Formula & Space group & Functional & Average DOS within approximately ±0.4 eV of the Fermi level [states/eV per atom] \\
\hline
tetragonal SrHfPd$_{2}$ & P4/mmm, no. 123 & DFT (r2SCAN) & 0.564 \\